DFT results

[DFT-PBE] Al2PAs in R3m, Zn dopant on an Al site (next to 3 As and 1 P), 1 in 16 (remark: doubtful: the moment doesn't fit the electron count, so bands are partly filled on this k-mesh): cell spin magnetic moment = 0.556 μ_B, max. atomic spin moment m_s = 0.065 μ_B
[DFT-PBEsol] BST 50/50 (BaSrTi2O6) in Cm, neutral Ti vacancy (site 1 of 2), 30-atom cell: cell spin magnetic moment = 4 μ_B, max. atomic spin moment m_s = 0.744 μ_B
[DFT-PBEsol] CsRbPdCl6 (cesium rubidium palladium chloride) in F-43m, neutral Rb vacancy, 36-atom cell (remark: doubtful): cell spin magnetic moment = 0.994 μ_B
[DFT-r2SCAN] MnBi2Se4 (manganese bismuth selenide) in P-1, Sn dopant on a Bi site (7-fold site), 1 in 8 (remark: not the ground state): cell spin magnetic moment = 19 μ_B, max. atomic spin moment m_s = 4.380 μ_B
[DFT-PBEsol] α-quartz germanium oxide, B dopant on a Ge site, 1 in 9: cell spin magnetic moment = 1 μ_B, max. atomic spin moment m_s = 0.197 μ_B
[DFT (LDA)] Sn2S3Se in Imm2, P dopant on a Se site, 1 in 4 (remark: doubtful): cell spin magnetic moment = 0.268 μ_B, max. atomic spin moment m_s = 0.044 μ_B
[DFT-PBEsol] Cd2Hg3Te5 (cadmium mercury telluride) in R3m, Al dopant on a Hg site (site 3 of 3), 16.7% Al (remark: doubtful): cell spin magnetic moment = 0.280 μ_B, max. atomic spin moment m_s = 0.058 μ_B
[DFT-PBEsol] copper chromium disulfide (CuCrS2) in R3m, neutral Cu-on-Cr antisite defect, 28-atom cell (remark: doubtful: the moment doesn't fit the electron count, so bands are partly filled on this k-mesh): cell spin magnetic moment = 16.14 μ_B, max. atomic spin moment m_s = 2.715 μ_B
[DFT-HSE06] PbVO3 in P4mm, neutral O vacancy (2-fold site), 30-atom cell: cell spin magnetic moment = 6 μ_B, max. atomic spin moment m_s = 1.036 μ_B
[PBE0] hafnium monocarbide (HfC) in P63mc, N dopant on a C site (site 1 of 2), 25% N (remark: doubtful): cell spin magnetic moment = 0.199 μ_B, max. atomic spin moment m_s = 0.043 μ_B
[DFT-PBEsol] In3AlO6 in R3, neutral In vacancy (site 3 of 3), 40-atom cell: cell spin magnetic moment = 2.999 μ_B, max. atomic spin moment m_s = 0.363 μ_B
[DFT-PBEsol] InGaAlP3 (indium gallium aluminum phosphide) in P3m1, neutral interstitial Al, 24-atom cell (remark: doubtful): cell spin magnetic moment = 0.125 μ_B, max. atomic spin moment m_s = 0.010 μ_B
[r2SCAN+D3(BJ)] Ga4TeSe3 in P3m1, As dopant on a Se site (site 2 of 3), 8.33% As (remark: doubtful: the moment doesn't fit the electron count, so bands are partly filled on this k-mesh): cell spin magnetic moment = 0.741 μ_B, max. atomic spin moment m_s = 0.061 μ_B
[HSE03] BiSbSe2Te, I dopant on a Te site in a sheet, 14.3% I (remark: doubtful): cell spin magnetic moment = 1 μ_B
[DFT-PBE] SnGeO4 in Cmmm, N dopant on an O site (next to 2 Ge and 1 Sn), 1 in 16: cell spin magnetic moment = 1 μ_B, max. atomic spin moment m_s = 0.796 μ_B
[rev-vdW-DF2] Cd2ZnS3 (cadmium zinc sulfide) in P3m1, P dopant on a S site (site 6 of 6), 16.7% P (remark: doubtful): cell spin magnetic moment = 0.171 μ_B, max. atomic spin moment m_s = 0.065 μ_B
[PBEsol+D3(BJ)] alpha-Si3N4 in P31c, C substituting for N (site 2 of 4), 1 in 16 (remark: doubtful): cell spin magnetic moment = 0.500 μ_B, max. atomic spin moment m_s = 0.331 μ_B
[DFT-PBE] Mg4SnSi3N8 in C2, Ga substituting for Si (site 2 of 2), 1 in 6: cell spin magnetic moment = 0.988 μ_B, max. atomic spin moment m_s = 0.101 μ_B
[PBE+D3(BJ)] Al6As5Sb in P3m1, Sn dopant on an As site (site 2 of 5), 1 in 20 (remark: doubtful: the moment doesn't fit the electron count, so bands are partly filled on this k-mesh): cell spin magnetic moment = 0.537 μ_B, max. atomic spin moment m_s = 0.137 μ_B
[DFT-r2SCAN] InCuGa2O4 in P-6m2, Cd substituting for Ga, 1 in 8 (remark: doubtful): cell spin magnetic moment = 0.005 μ_B, max. atomic spin moment m_s = 0.000 μ_B
[DFT-PBEsol] InAlN2 (indium aluminum nitride) in I-42d, neutral In vacancy, 32-atom cell (remark: doubtful: the cell, or its vacuum, may be too small for this result): cell spin magnetic moment = 0.999 μ_B, max. atomic spin moment m_s = 0.160 μ_B
[DFT-PBEsol] CdTi2SnO6 in R3, V substituting for Sn, 1 in 4: cell spin magnetic moment = 3.001 μ_B
[DFT-PBE] HfGe2SiO8 in Pmmm, Ga dopant on a Ge site (site 1 of 2), 1 in 6 (remark: doubtful): cell spin magnetic moment = 0.142 μ_B, max. atomic spin moment m_s = 0.014 μ_B
[DFT-PBEsol] Li2MnFeV2O8 in C2/m, neutral O vacancy (next to 1 Fe, 1 Li and 1 V), 42-atom cell: cell spin magnetic moment = 27 μ_B, max. atomic spin moment m_s = 3.792 μ_B